Relaxed structures from a DFT study of Mg on Ta's site in Ta2O5 (C2/c)

They can include metastable forms and reference structures, such as a clean host or a free molecule. Learned potentials proposed many of the starting structures, and made any amorphous part.

A periodic cell (MgO50Ta19, charge +1), relaxed in HSE06 with forces of up to 0.16 eV/Å left:
70
Lattice="6.4114 -7.3006 0.0282 -7.7548 -2.4335 5.341 -5.068 -7.3006 -5.3974" pbc="T T T"
O 1.087 -13.825 -4.281
Ta -0.971 -13.29 -4.144
Ta -3.635 -10.812 -3.991
Mg -3.305 -6.274 -3.727
O -1.77 -14.9 -3.361
O -1.765 -10.081 -3.377
O -4.266 -9.374 -2.877
O 2.211 -11.847 -2.832
O -0.739 -12.416 -2.559
O -7.172 -9.98 -2.578
O -0.794 -7.554 -2.575
O -3.27 -11.758 -2.083
O 3.144 -9.438 -2.014
O -3.245 -6.974 -1.868
Ta -7.825 -8.517 -1.474
Ta -1.37 -10.874 -1.428
O -6.06 -7.782 -1.408
Ta -1.423 -6.087 -1.393
Ta -4.145 -13.196 -1.322
O -6.002 -12.833 -1.267
O 0.394 -10.226 -1.297
Ta 2.122 -6.085 -1.296
O 0.362 -5.397 -1.318
Ta -4.284 -8.458 -1.241
Ta 2.172 -10.883 -1.103
O -8.809 -11.817 -0.783
O -2.616 -14.335 -0.651
O -2.425 -9.396 -0.698
O 3.958 -6.948 -0.677
O -2.419 -4.505 -0.64
O -4.916 -10.04 -0.174
O -4.93 -5.156 -0.191
O 1.458 -2.73 -0.22
O 1.481 -7.548 -0.095
O -1.524 -11.941 0.042
O -5.955 -15.63 0.15
O -8.003 -14.256 0.108
O -7.8 -9.433 0.094
O -1.443 -2.148 0.121
O -1.422 -7.035 0.177
O -10.261 -10.176 0.538
O -4.015 -12.618 0.65
O -3.954 -7.665 0.685
O 2.408 -5.193 0.718
O -3.94 -2.753 0.68
Ta -8.545 -10.936 1.191
O -6.743 -11.65 1.27
O -0.331 -9.225 1.339
Ta -2.127 -8.535 1.261
O -6.732 -6.769 1.283
Ta -8.532 -6.134 1.258
Ta -2.066 -3.667 1.26
Ta -4.99 -10.989 1.39
Ta -4.971 -6.076 1.426
O -0.299 -4.324 1.397
Ta 1.407 -8.494 1.47
O -3.14 -10.089 1.986
O -3.07 -5.203 1.986
O -9.457 -7.598 2.06
O -5.655 -9.509 2.517
O -5.564 -4.59 2.505
O 0.78 -7.056 2.643
O -2.124 -7.595 2.826
O -8.516 -5.097 2.755
O -4.624 -6.975 3.319
O -4.597 -2.075 3.326
Ta -2.764 -10.923 3.919
Ta -2.76 -6.07 3.922
O -0.983 -10.285 3.989
Ta -5.589 -3.602 4.098

A periodic cell (MgO50Ta19, charge +1), relaxed in DD-RSH-CAM with forces of up to 0.18 eV/Å left:
70
Lattice="6.4114 -7.3006 0.0282 -7.7548 -2.4335 5.341 -5.068 -7.3006 -5.3974" pbc="T T T"
O 1.07 -13.834 -4.254
Ta -0.973 -13.287 -4.151
Ta -3.629 -10.81 -3.984
Mg -3.303 -6.29 -3.719
O -1.775 -14.887 -3.353
O -1.763 -10.069 -3.372
O -4.25 -9.388 -2.856
O 2.22 -11.859 -2.825
O -0.761 -12.405 -2.577
O -7.188 -9.966 -2.602
O -0.809 -7.543 -2.597
O -3.272 -11.762 -2.091
O 3.144 -9.442 -2.018
O -3.242 -6.988 -1.873
Ta -7.83 -8.521 -1.484
Ta -1.375 -10.879 -1.433
O -6.059 -7.816 -1.402
Ta -1.429 -6.093 -1.404
Ta -4.139 -13.195 -1.322
O -5.998 -12.862 -1.265
O 0.395 -10.262 -1.3
Ta 2.126 -6.087 -1.291
O 0.36 -5.431 -1.321
Ta -4.28 -8.466 -1.233
Ta 2.177 -10.881 -1.095
O -8.808 -11.828 -0.773
O -2.421 -9.402 -0.688
O 3.956 -6.955 -0.672
O -2.62 -14.334 -0.648
O -2.424 -4.512 -0.638
O -4.898 -10.031 -0.153
O -4.913 -5.143 -0.166
O 1.472 -2.717 -0.199
O 1.496 -7.537 -0.078
O -1.537 -11.951 0.021
O -8.003 -14.274 0.087
O -7.815 -9.441 0.071
O -1.459 -2.16 0.098
O -5.969 -15.653 0.186
O -1.436 -7.04 0.159
O -10.254 -10.17 0.529
O -4.012 -12.607 0.641
O -3.953 -7.656 0.678
O 2.414 -5.184 0.71
O -3.943 -2.744 0.668
Ta -8.545 -10.933 1.182
O -6.738 -11.617 1.269
O -0.33 -9.189 1.341
Ta -2.13 -8.525 1.255
O -6.734 -6.735 1.284
Ta -8.54 -6.131 1.251
Ta -2.069 -3.662 1.251
Ta -4.984 -10.983 1.4
Ta -4.969 -6.072 1.433
O -0.3 -4.291 1.393
Ta 1.41 -8.483 1.478
O -3.137 -10.075 1.997
O -3.067 -5.193 1.995
O -9.459 -7.59 2.062
O -5.64 -9.515 2.535
O -5.55 -4.599 2.524
O 0.794 -7.055 2.652
O -8.533 -5.083 2.733
O -2.134 -7.581 2.809
O -4.623 -6.981 3.314
O -4.6 -2.081 3.318
Ta -2.765 -10.924 3.912
Ta -2.758 -6.074 3.917
O -0.981 -10.308 3.997
Ta -5.588 -3.607 4.102
